Computed values

Formula; Space group; Case; Method; Computed band gap Eg [eV]; observed
beta-NaN3; -; -; HISS; 5.9; -
InAl3P3Sb; Amm2; -; SOGGA; 0.0; -
Sr2SnSe3; P-3m1; -; HSE12s; 1.9; -
Ba4Te3O; Pm-3m; -; HSE12; 2.2; -
SiS2; P42/nmc; -; DD-PBE0; 2.9; -
MnRh2Al3; P4/mmm; -; rMS-RPBEl; 0.0; -
ScInN2; C2/m; uniaxial ε_[001] = +2.4%, ε⊥ = 0; DFT-LDA; 1.3; -
TiO2; Fd-3m; -; r2SCAN+rVV10; 2.1; TiO2 (phase not stated): band gap 3.0 eV (bulk)
Al2Se5; I4/m; uniaxial ε_[100] = +2%, ε⊥ = 0; GW (G₀W₀@HSE06); 2.8; -
Y2Hf2GeSi; P4mm; -; r²SCAN; 0.0; -
VCrB2; Amm2; at 10 GPa; AM05; 0.0; -
F; Cmce; at a pressure of 1 GPa; DD-r2SCANH; 12.5; -